Simulation summary

Crystal; Symmetry; System; Functional; Result; experiment
monoclinic Bi6Cd3Te2Cl8; #12; nonmagnetic calculation; r²SCAN+rVV10; "density 6.20 g/cm³; cohesive energy 2.69 eV/atom"; -
orthorhombic Na2Mg3Pb2; #72; -; DFT (r2SCAN); "density 4.90 g/cm³; energy above competing phases -9 meV/atom; cohesive energy 2.07 eV/atom; states at Fermi level 0.012 per eV per atom"; -
NaAuSe2; P21/c; -; DFT (PBE); "density 6.19 g/cm³; energy above competing phases -22 meV/atom; cohesive energy 2.86 eV/atom"; -
triclinic LiOH·H2O; #1; -; r²SCAN+rVV10; "density 1.57 g/cm³; energy above competing phases 52 meV/atom; cohesive energy 3.72 eV/atom"; LiOH(H2O) (monoclinic, C2/m): density 1510 kg/m³ (298 K)
UB; Cmcm; -; DFT (r2SCAN); "density 14.85 g/cm³; cohesive energy 6.07 eV/atom; states at Fermi level 0.991 per eV per atom"; -
hexagonal CsTl2BrF2; #194; -; r²SCAN+rVV10; "density 6.80 g/cm³; energy above competing phases 71 meV/atom; cohesive energy 3.33 eV/atom"; -
orthorhombic KFe2S3; #63; -; DFT (PBE); "density 3.01 g/cm³; energy above competing phases -15 meV/atom; cohesive energy 4.07 eV/atom"; density 3.04 g/cm³ (rasvumite, from X-ray cell)
monoclinic CsSbAsF7; #4; -; r²SCAN+D3; "density 4.07 g/cm³; energy above competing phases 38 meV/atom"; -
hexagonal HfFe6Ge6; #191; -; DFT (PBE); "density 8.81 g/cm³; energy above competing phases -12 meV/atom; cohesive energy 4.72 eV/atom; states at Fermi level 0.57 per eV per atom"; -
cubic Hf2FeNi; #225; nonmagnetic calculation; DFT (r2SCAN); "density 12.63 g/cm³; cohesive energy 5.73 eV/atom; states at Fermi level 0.71 per eV per atom"; -
B2 NaCl; Pm-3m; -; DFT (PBE); "density 2.25 g/cm³; energy above competing phases 155 meV/atom; cohesive energy 2.95 eV/atom"; "NaCl (Fm-3m): cohesive energy 153 kcal/mol, or 3.32 eV per atom (six-coordinate structure); NaCl (halite, Fm-3m): density 2.17 g/cm³ (298 K)"
FeIr; P4/mmm; no spin; DFT (r2SCAN); "density 16.89 g/cm³; cohesive energy 5.59 eV/atom; states at Fermi level 1.198 per eV per atom"; -